- solution-phase oxidation by HO₂⁻ of the Ge–Si linkage in Ge(SiH₃)F₂–SiH₃ (a cluster mimicking SiGe, with water as solvent), 3 further explicit waters, etchant at 1 mol/L, a second alternative to the lowest path found, multistep oxidation: ωB97M-V/C-PCM//B3LYP-D4 (remark: this method missed its lab check; rough, as a constrained structure stands in for a saddle; ωB97M-V's barriers for Ge and SiGe are far above those from measured etch rates) Gibbs energy barrier at 25 °C (largest rise from the reactants or any minimum reached first) 64.3 kJ/mol